Simulation summary

crystal  symmetry  system  method  QTAIM atomic charge q(Mn) [e]  atomic magnetic moment of manganese [μ_B]  trace of the relaxation volume tensor [Å³]  minimum Mn-Ru distance [angstrom]  minimum Mn-Al distance [angstrom]
Ru2Al3  I4/mmm  Mn on Al's site, the lowest of the inequivalent sites  r²SCAN  0.71  3.32  0.2  2.64  2.77